DFT results

formula & symmetry & system & theory & work function [eV] \\
\hline
Cr5Ge3 & I4/mcm, No. 140 & (101) surface plane, top layer half a layer of Cr, then Ge & r2SCAN & 4.44 \\
Sc2V3Si4 & P41212, No. 92 & (001) surface plane, top layer Sc, then 2 Si & r2SCAN & 3.90 \\
WRu3 & Pmm2, No. 25 & (011) surface plane, top layer Ru, then W & r2SCAN & 4.52 \\
Fe13Ge3 & Pm-3m, No. 221 & (111) surface plane, top layer Fe (out of 4 Fe), then 3 Fe (out of 4 Fe) and FeGe3 & r2SCAN & 3.92 \\
In3Se2 & Fdd2, No. 43 & (111) surface plane, top layer In, then In and Se & r²SCAN+rVV10 & 4.21 \\
Ca3Ag4Ge4 & Immm, No. 71 & (001) surface plane, top layer half a layer of Ca, then 2 Ag & r2SCAN & 3.36 \\
Ba4InIrO8 & Cmmm, No. 65 & (041) surface plane, top layer BaO, then In and 2 O & r2SCAN & 3.46 \\
FeNi7 & Fm-3m & (111) surface, ending in 4 Ni over FeNi3 & r2SCAN & 4.83 \\
Ba4SrCa8 & R-3m, No. 166 & (10-11) surface plane, top layer Ba, then Ca, Ca, Ba, Ca, Ca, Ba, Ca and Ca & r2SCAN & 2.44 \\
MgHfRhIr & F-43m & (100) surface, ending in half a plane of RhIr over MgHf & r2SCAN & 3.93 \\
Ti2Ni2Ir2ZnAl & P-4m2 & (001) surface, ending in NiIr over TiAl & r2SCAN & 4.65 \\
Mg5Pt4Au & P4/mmm, No. 123 & (001) surface plane, top layer Au, then Mg & r2SCAN & 4.64 \\